DFT results

DFT (PBEsol) gives macedonite (lead titanium oxide) (+0.8% strain applied along the [110] axis) a lowest optical phonon at the zone centre (negative if imaginary) of 82.15 cm⁻¹. WC gives ordered Sc0.75In0.25N (space group Pm-3m) ((001) in-plane biaxial strain of -2.4%) an energy relative to the unstrained cell of 18.87 meV/atom and a mean in-plane stress, positive in tension of -11.41 GPa. r2SCAN meta-GGA predicts that β-trisilicon tetranitride (-2% strain applied along the [1-100] axis) has a hole mass (harmonic mean over directions) of 0.993 m_e, an energy relative to the unstrained cell of 4.398 meV/atom and a uniaxial stress, positive in tension of -6.674 GPa. r2SCAN meta-GGA predicts that Pd4In5Ga3 (space group P-43m) has an energy of formation of -0.44 eV/atom.